Computed values

* ZnSe (F-43m) at a substitutional Sb doping level of 6.9×10²⁰ cm⁻³ (Se-site dopant fraction x = 3.12%), neutral impurities periodically arranged on sites of -43m symmetry, cell dimensions from r2SCAN for the undoped crystal: r²SCAN (remark: not checked against measurements; another form is close in energy, and other methods may prefer it) average Sb nearest-neighbor distance 2.557 Å, displacement of the Sb atom from its ideal lattice site 0.00 Å, magnetic moment per impurity atom 0.95 Bohr magnetons, average first-nearest-neighbor (1NN) distance at the host site prior to substitution 2.454 Å, mean linear strain ε_lin if the fixed-cell constraint were released 0.261 %, linear lattice strain per unit dopant concentration 3.80 Å3